Computed values

## Ba3Sn2 (P43212)
the study of doping limits (r2SCAN+rVV10, against HSE06's band edges) results
n-type doping limit below the conduction-band bottom: -0.225 eV
p-type doping limit above the valence-band top: -0.42 eV